Calculated properties

## KHg(CN)2I (Cmcm)
r2SCAN shifted to the HSE06 gap + spin-orbit coupling results
static refractive index n(0): 1.90
high-frequency dielectric constant: 3.62
index of refraction n for 589 nm light: 1.98
optical anisotropy Δn in the long-wavelength limit: 0.044
refractive-index anisotropy at 589 nm: 0.073
constringence: 14

## CaTi(BO3)2 (R-3)
r2SCAN shifted to the HSE06 gap results
static refractive index n(0): 1.89
high-frequency dielectric constant: 3.58
index of refraction n for 589 nm light: 1.93
optical anisotropy Δn in the long-wavelength limit: 0.106
refractive-index anisotropy at 589 nm: 0.115
constringence: 29

## Li3Ce2ScSe6 (C2/m)
r2SCAN shifted to the HSE06 gap results
static refractive index n(0): 2.27
high-frequency dielectric constant: 5.14
index of refraction n for 589 nm light: 2.35
optical anisotropy Δn in the long-wavelength limit: 0.101
refractive-index anisotropy at 589 nm: 0.119
E_onset (direct absorption, α = 1/μm): 3.00 eV

## AgSnSbTe3 (P21/m)
r2SCAN+rVV10 shifted to the HSE06 gap results
static refractive index n(0): 5.27
high-frequency dielectric constant: 27.7
index of refraction n for 589 nm light: 4.06
optical anisotropy Δn in the long-wavelength limit: 1.259
refractive-index anisotropy at 589 nm: 1.385
E_onset (direct absorption, α = 1/μm): 0.93 eV

## CaZn2(AsO4)2·4H2O (Pc)
r2SCAN shifted to the HSE06 gap results
static refractive index n(0): 1.61
high-frequency dielectric constant: 2.60
index of refraction n for 589 nm light: 1.63
optical anisotropy Δn in the long-wavelength limit: 0.037
refractive-index anisotropy at 589 nm: 0.038
constringence: 53

## Sr2AgAuO4 (C2/m)
r2SCAN shifted to the HSE06 gap results
static refractive index n(0): 2.30
high-frequency dielectric constant: 5.28
index of refraction n for 589 nm light: 2.48
optical anisotropy Δn in the long-wavelength limit: 0.497
refractive-index anisotropy at 589 nm: 0.723
constringence: 7.0

## CeInSe2 (R-3m)
r2SCAN+rVV10 shifted to the HSE06 gap results
static refractive index n(0): 2.76
high-frequency dielectric constant: 7.60
index of refraction n for 589 nm light: 3.06
optical anisotropy Δn in the long-wavelength limit: 0.048
refractive-index anisotropy at 589 nm: 0.084
E_onset (direct absorption, α = 1/μm): 1.74 eV

## La2NiPtO6 (C2/m)
r2SCAN+U shifted to the HSE06 gap results
static refractive index n(0): 2.31
high-frequency dielectric constant: 5.35
index of refraction n for 589 nm light: 2.40
optical anisotropy Δn in the long-wavelength limit: 0.062
refractive-index anisotropy at 589 nm: 0.070
constringence: 21

## Nb3BrCl7 (Cm)
r2SCAN+rVV10 shifted to the HSE06 gap results
static refractive index n(0): 2.61
high-frequency dielectric constant: 6.82
index of refraction n for 589 nm light: 2.21
optical anisotropy Δn in the long-wavelength limit: 0.658
refractive-index anisotropy at 589 nm: 0.123
E_onset (direct absorption, α = 1/μm): 1.28 eV

## KTlH2Cl4 (I422)
r2SCAN shifted to the HSE06 gap results
static refractive index n(0): 1.78
high-frequency dielectric constant: 3.17
index of refraction n for 589 nm light: 1.82
optical anisotropy Δn in the long-wavelength limit: 0.093
refractive-index anisotropy at 589 nm: 0.098
constringence: 30

## ScTeBr (Pmmn)
r2SCAN+rVV10 shifted to the HSE06 gap results
static refractive index n(0): 2.67
high-frequency dielectric constant: 7.13
index of refraction n for 589 nm light: 3.07
optical anisotropy Δn in the long-wavelength limit: 0.457
refractive-index anisotropy at 589 nm: 0.707
E_onset (direct absorption, α = 1/μm): 1.79 eV

## Na4MoO5 (I4)
r2SCAN shifted to the HSE06 gap results
static refractive index n(0): 1.89
high-frequency dielectric constant: 3.57
index of refraction n for 589 nm light: 1.94
optical anisotropy Δn in the long-wavelength limit: 0.169
refractive-index anisotropy at 589 nm: 0.198
constringence: 22

## C8H14ClNO (P21)
r2SCAN+rVV10 shifted to the HSE06 gap results
static refractive index n(0): 1.69
high-frequency dielectric constant: 2.86
index of refraction n for 589 nm light: 1.72
optical anisotropy Δn in the long-wavelength limit: 0.215
refractive-index anisotropy at 589 nm: 0.243
constringence: 30

## K2Co(SeO4)2·2H2O (P-1)
r2SCAN+U shifted to the HSE06 gap results
static refractive index n(0): 1.65
high-frequency dielectric constant: 2.72
index of refraction n for 589 nm light: 1.67
optical anisotropy Δn in the long-wavelength limit: 0.038
refractive-index anisotropy at 589 nm: 0.041
constringence: 49

## CsMgAcF6 (Imma)
r2SCAN shifted to the HSE06 gap results
static refractive index n(0): 1.48
high-frequency dielectric constant: 2.19
index of refraction n for 589 nm light: 1.49
optical anisotropy Δn in the long-wavelength limit: 0.016
refractive-index anisotropy at 589 nm: 0.016
constringence: 94

## Mg2CdTeSe2 (Cmc21)
r2SCAN+rVV10 shifted to the HSE06 gap results
static refractive index n(0): 2.29
high-frequency dielectric constant: 5.24
index of refraction n for 589 nm light: 2.43
optical anisotropy Δn in the long-wavelength limit: 0.015
refractive-index anisotropy at 589 nm: 0.021
constringence: 11

## LiMnPa2Se6 (R3)
r2SCAN+rVV10 shifted to the HSE06 gap results
static refractive index n(0): 2.64
high-frequency dielectric constant: 6.96
index of refraction n for 589 nm light: 2.88
optical anisotropy Δn in the long-wavelength limit: 0.035
refractive-index anisotropy at 589 nm: 0.441
E_onset (direct absorption, α = 1/μm): 2.00 eV

## BaGa2Cl8 (P2/c)
r2SCAN+rVV10 shifted to the HSE06 gap results
static refractive index n(0): 1.68
high-frequency dielectric constant: 2.84
index of refraction n for 589 nm light: 1.71
optical anisotropy Δn in the long-wavelength limit: 0.007
refractive-index anisotropy at 589 nm: 0.008
constringence: 44

## K2ZrF6 (Cmcm)
r2SCAN shifted to the HSE06 gap results
static refractive index n(0): 1.50
high-frequency dielectric constant: 2.25
index of refraction n for 589 nm light: 1.51
optical anisotropy Δn in the long-wavelength limit: 0.021
refractive-index anisotropy at 589 nm: 0.022
constringence: 90
experiment: K2ZrF6 (monoclinic, C2/c): refractive index 1.465 (at 589 nm, single value listed for a biaxial crystal)

## W2MoTe6 (P3m1)
r2SCAN shifted to the HSE06 gap + spin-orbit coupling results
static refractive index n(0): 3.74
high-frequency dielectric constant: 14.0
index of refraction n for 589 nm light: 4.38
optical anisotropy Δn in the long-wavelength limit: 0.844
refractive-index anisotropy at 589 nm: 1.005
E_onset (direct absorption, α = 1/μm): 1.18 eV

## C19H15FeNO3 (P-1)
r2SCAN+rVV10 shifted to the HSE06 gap results
static refractive index n(0): 1.87
high-frequency dielectric constant: 3.50
index of refraction n for 589 nm light: 1.95
optical anisotropy Δn in the long-wavelength limit: 0.302
refractive-index anisotropy at 589 nm: 0.375
E_onset (direct absorption, α = 1/μm): 2.72 eV

## TlCu2IBr2 (P21/m)
r2SCAN+rVV10 shifted to the HSE06 gap results
static refractive index n(0): 2.26
high-frequency dielectric constant: 5.09
index of refraction n for 589 nm light: 2.37
optical anisotropy Δn in the long-wavelength limit: 0.057
refractive-index anisotropy at 589 nm: 0.071
constringence: 15

## C10H8BCl2N2 (P-1)
r2SCAN+rVV10 shifted to the HSE06 gap results
static refractive index n(0): 2.92
high-frequency dielectric constant: 8.51
index of refraction n for 589 nm light: 1.43
optical anisotropy Δn in the long-wavelength limit: 1.700
refractive-index anisotropy at 589 nm: 1.008
E_onset (direct absorption, α = 1/μm): 0.39 eV

## ordered Rb0.4Li0.6F (Ibam)
r2SCAN shifted to the HSE06 gap results
static refractive index n(0): 1.36
high-frequency dielectric constant: 1.85
index of refraction n for 589 nm light: 1.36
optical anisotropy Δn in the long-wavelength limit: 0.004
refractive-index anisotropy at 589 nm: 0.004
constringence: 97

## SrTaO2N (strontium tantalum oxynitride) (Ama2)
r2SCAN shifted to the HSE06 gap results
static refractive index n(0): 2.44
high-frequency dielectric constant: 5.96
index of refraction n for 589 nm light: 2.66
optical anisotropy Δn in the long-wavelength limit: 0.328
refractive-index anisotropy at 589 nm: 0.571
E_onset (direct absorption, α = 1/μm): 2.30 eV

## KAcPo2 (R-3m)
r2SCAN shifted to the HSE06 gap + spin-orbit coupling results
static refractive index n(0): 2.60
high-frequency dielectric constant: 6.76
index of refraction n for 589 nm light: 3.36
optical anisotropy Δn in the long-wavelength limit: 0.186
refractive-index anisotropy at 589 nm: 0.574
E_onset (direct absorption, α = 1/μm): 1.95 eV

## Cs2Ce(AsO4)2 (I41/amd)
r2SCAN shifted to the HSE06 gap results
static refractive index n(0): 1.82
high-frequency dielectric constant: 3.30
index of refraction n for 589 nm light: 1.90
optical anisotropy Δn in the long-wavelength limit: 0.041
refractive-index anisotropy at 589 nm: 0.053
constringence: 10

## C14H16F2N2O3 (P-1)
r2SCAN+rVV10 shifted to the HSE06 gap results
static refractive index n(0): 1.68
high-frequency dielectric constant: 2.83
index of refraction n for 589 nm light: 1.72
optical anisotropy Δn in the long-wavelength limit: 0.221
refractive-index anisotropy at 589 nm: 0.258
constringence: 26

## RbBiBr4 (C2/c)
r2SCAN shifted to the HSE06 gap + spin-orbit coupling results
static refractive index n(0): 2.03
high-frequency dielectric constant: 4.12
index of refraction n for 589 nm light: 2.18
optical anisotropy Δn in the long-wavelength limit: 0.048
refractive-index anisotropy at 589 nm: 0.047
constringence: 7.4

## C4H4O4N2 (P21/c)
r2SCAN+rVV10 shifted to the HSE06 gap results
static refractive index n(0): 1.98
high-frequency dielectric constant: 3.92
index of refraction n for 589 nm light: 2.20
optical anisotropy Δn in the long-wavelength limit: 0.951
refractive-index anisotropy at 589 nm: 1.317
constringence: 3.9

## CdNiGe2O6 (C2/c)
r2SCAN+U shifted to the HSE06 gap results
static refractive index n(0): 1.89
high-frequency dielectric constant: 3.58
index of refraction n for 589 nm light: 1.93
optical anisotropy Δn in the long-wavelength limit: 0.033
refractive-index anisotropy at 589 nm: 0.034
constringence: 34

## FePtSb6 (C2/m)
r2SCAN+rVV10 shifted to the HSE06 gap results
static refractive index n(0): 4.77
high-frequency dielectric constant: 22.8
index of refraction n for 589 nm light: 6.00
optical anisotropy Δn in the long-wavelength limit: 0.164
refractive-index anisotropy at 589 nm: 0.352
E_onset (direct absorption, α = 1/μm): 0.75 eV